| compound | space group | system | method | remark | result |
|---|---|---|---|---|---|
| Si(001)-2×1 with all other surface sites capped by H | - | band of the antisymmetric stretch of H bonded to B and Si (mixed with the symmetric stretch of H bonded to B and Si; one mode per cell) at the reacting site after the step B2H6(g) → BH3* + BH3(g) (at the two atoms of one dimer (bare Si and bare Ge)), 2.4 nm² surface cell | DFT (PBEsol) | the product may have lower forms | ν̃_harm 1450 cm-1 |
| hydroxyl-terminated monoclinic HfO2(-111) with 2.3 terminal and 2.3 bridged OH per nm² | - | band of the bend of OH bonded to Hf (one mode per cell) at the reacting site before the step O-H* + SiMe3Cl → O-SiMe3* + HCl, 1.3 nm² surface cell | DFT (PBEsol) | such values missed their lab check in r2SCAN+rVV10 | ν̃_harm 685 cm-1 |
| hydroxylated (101) face of α-cristobalite SiO2 with 4.9 OH nm⁻² present as single silanols | - | band of the rock of CH3 bonded to In (mixed with the motion of the slab's own bonds; 4 modes per cell) at the reacting site after the step O-H* + InMe3 → O-InMe2* + CH4, 1.6 nm² surface cell | DFT (PBEsol) | such values missed their lab check in r2SCAN+rVV10; the product may have lower forms; less sure, as it couples to atoms that were held | mean harmonic wavenumber weighted by IR intensity 693 cm-1 |
| alpha-Al2O3 | - | Si–H complex (Si_Al–H_i), charge 0, C1 symmetry, local vibrational mode: the highest of 3, mainly a stretch of Si-H | HSE06 at r2SCAN's lattice | the structure may be metastable in r2SCAN | ν_harm 2782 cm-1 |
| bixbyite In2O3 | - | P substituting for In, charge +2, C2 symmetry, local vibrational mode: the highest of 4 | HSE06 at r2SCAN's lattice | its lab check passed, but had no case like this | ν_harm 994 cm-1 |
| 2H-MoS2 | P63/mmc | H interstitial defect, 2H polytype, at the measured lattice, charge -1, Cs symmetry, local vibrational mode: the highest of 3, mainly a stretch of S-H | RPBE | rough, as the stretch pulls hard on its neighbours | ν_harm 1645 cm-1 |
| 4H-SiC | - | B–C complex (B_C–C_i), 4H polytype, charge -1, Cs symmetry, local vibrational mode: the 2nd highest of 3 found about its light atoms | r2SCAN meta-GGA | - | ν_harm 1070 cm-1; harmonic wavenumber ν̃ with the defect's carbon-12 atom replaced by carbon-13 1041 cm-1 |
| ZnO | - | N substituting for O, charge -1, C3v symmetry, local vibrational mode: the highest of 3, 2-fold degenerate | PBEsol at r2SCAN's lattice | its lab check passed, but had no case like this | ν_harm 629 cm-1 |
| β-Si3N4(0001) functionalized with NH2 at 6.0/nm² and NH at 6.0/nm² | - | band of the wag of NH2 bonded to two Si (one mode per cell) at the reacting site after the step N-MoCl4* + NH3 → N-MoCl3(NH2)* + HCl (earlier: MoCl5 binds at N-H and loses Cl as HCl; one surface proton had also moved), 1.5 nm² surface cell | r2SCAN+rVV10 | such values missed their lab check in r2SCAN+rVV10; the product may have lower forms | ν̃_harm 1256 cm-1; ν̃_harm with H replaced by ²H 972 cm-1 |
| gaseous AlO2⁺ | - | singlet, rearranged, cation of: aluminium dioxide | ωB97X-D3(BJ) | a ground state's spin is unsure | vibrational wavenumber in the harmonic approximation (mode 1 out of 3, lowest first) 551 cm-1; vibrational wavenumber in the harmonic approximation (mode 2 out of 3, lowest first) 727 cm-1; vibrational wavenumber in the harmonic approximation (mode 3 out of 3, lowest first) 1203 cm-1 |
| HfZrO4 | Pc | C on O's site next to Mg on Hf's site, polar orthorhombic phase, Hf and Zr in alternate (001) planes, charge +2, at a 3-fold site of O, C1 symmetry, local vibrational mode: the highest of 3, mainly a stretch of O-C | PBEsol at r2SCAN's lattice | its lab check passed, but had no case like this | ν_harm 1293 cm-1 |
| bare Ru(0001) surface | - | band of the wag of CH2 bonded to C and S (mixed with the rock of CH3 bonded to C; one mode per cell) at the reacting site after the step EtSH → SEt* + H* (EtSH dissociates at a bond to H), 1.0 nm² surface cell | r2SCAN+rVV10 | such values missed their lab check in r2SCAN+rVV10; the product may have lower forms | ν̃_harm 1238 cm-1; ν̃_harm with H replaced by ²H 989 cm-1 |
| InGaZnO4 | P2/m | Al–vacancy complex (Al_Ga–V_Zn), Ga and Zn ordered in rows, charge -2, C1 symmetry, local vibrational mode: the only one found about its light atoms, mainly a stretch of O-Al | r2SCAN meta-GGA | its lab check passed, but had no case like this | ν_harm 802 cm-1; harmonic frequency ω with an O atom 1.77 Å away from the defect's Al labeled as ¹⁸O instead of ¹⁶O 770 cm-1 |
| β-Ga2O3 | - | O–O complex (O_i–O_i), charge +2, at a 3-fold site of O, C1 symmetry, local vibrational mode: the highest of 2, shared by the defect's O and O | r2SCAN meta-GGA | its lab check passed, but had no case like this | ν_harm 987 cm-1; vibrational frequency in the harmonic approximation with both oxygen atoms of the defect as oxygen-18 rather than oxygen-16 949 cm-1 |
| zircon-type HfSiO4 | - | N–H complex (N_O–H_i), charge +2, C1 symmetry, local vibrational mode: the highest of 4, mainly a stretch of N-H | r2SCAN meta-GGA | - | ν_harm 3284 cm-1; harmonic frequency with the defect's H replaced by D 2395 cm-1; harmonic frequency ω with nitrogen-15 substituted for the defect's nitrogen-14 atom 3277 cm-1 |
| diamond (C) | - | Si–H complex (Si_C–H_i), charge +1, C1 symmetry, local vibrational mode: the 2nd highest of 2 | r2SCAN meta-GGA | - | ν_harm 1683 cm-1; vibrational wavenumber in the harmonic approximation using a cell with 96 sites and a single k point 1742 cm-1; harmonic frequency with the defect's H replaced by D 1431 cm-1 |
| AlN(0001) with 0.75 ML OH and 0.25 ML H2O on the top-layer Al atoms | - | band of the O-H stretch of hydrogen-bonded OH2 bonded to Al (the 5th highest in wavenumber of 6 such; one mode per cell), 1.0 nm² surface cell | DFT (PBEsol) | the slab has an unscreened polarization field | ν̃_harm 2317 cm-1 |
| otherwise H-terminated Ge(110) | - | band of the Ge-P stretch of PH2 bonded to Ge (mixed with the motion of the slab's own bonds; one mode per cell) at the reacting site after the step PH3(g) → PH2* + H* (at two bonded surface atoms (bare Ge and bare Ge)), 1.4 nm² surface cell | r2SCAN+rVV10 | the product may have lower forms | ν̃_harm 338 cm-1; ν̃_harm with H replaced by ²H 330 cm-1 |
| hydroxylated (-111) surface of monoclinic ZrO2 with 4.5 bridging OH groups per nm² | - | band of the skeletal bend at Zr bonded to seven O (mixed with the skeletal bend at Mo bonded to Cl and four O; 3 modes per cell) at the reacting site after the step O-H* + MoO2Cl2 → O-MoO2Cl* + HCl, 1.3 nm² surface cell | DFT (PBEsol) | such values missed their lab check in r2SCAN+rVV10; the product may have lower forms; less sure, as it couples to atoms that were held | mean harmonic wavenumber weighted by IR intensity 492 cm-1 |
| 2H-WSe2 | - | vacancy–H complex (V_W–H_i), 2H polytype, at the measured lattice, charge -1, C2v symmetry, local vibrational mode: the highest of 3, an asymmetric W-H-W stretch | DFT (PBEsol) | the ground state's spin is unsure; may depend on the cell's size and k-points; rough, as the stretch pulls hard on its neighbours | ν_harm 1258 cm-1 |